First-principles data

MgZn4Se5 (P3m1, no. 156), (11-20)-oriented surface; r²SCAN; E_vac − E_VBM: 6.04 eV
LaAl3O6 (C2/c, no. 15), (10-1)-oriented surface; r²SCAN; E_vac − E_VBM: 6.86 eV
CuMn2O5 (C2/c, no. 15), (10-1)-oriented surface; r²SCAN+U+rVV10; E_vac − E_VBM: 6.84 eV
Ga2SiSe (I-42d), (110) surface; r²SCAN+rVV10; E_vac − E_VBM: 5.22 eV
scheelite-type yttrium vanadate, (001)-oriented surface; r²SCAN+rVV10; E_vac − E_VBM: 7.57 eV
Cu6ZrO8 (Fm-3m, no. 225), (110)-oriented surface; r²SCAN; E_vac − E_VBM: 5.13 eV
HgCd2Te2Se (I-4m2), (001) surface; r²SCAN+rVV10; E_vac − E_VBM: 5.33 eV
ScInTe2 (R-3m, no. 166), (0001)-oriented surface; r²SCAN+rVV10; E_vac − E_VBM: 3.61 eV
MgNiGeO4 (Pnma, no. 62), (100)-oriented surface; r²SCAN+U; E_vac − E_VBM: 4.87 eV
K7Al2Sb5 (P21/m), (100) surface; r²SCAN+rVV10; E_vac − E_VBM: 2.14 eV
LaYS3 (P21/m), (10-3) surface; r²SCAN; E_vac − E_VBM: 5.54 eV
coloradoite (mercury(II) telluride), (100)-oriented surface; r²SCAN; E_vac − E_VBM: 5.12 eV; vs expt.: HgTe (F-43m): ionisation energy = 5.5 eV (photoelectric threshold)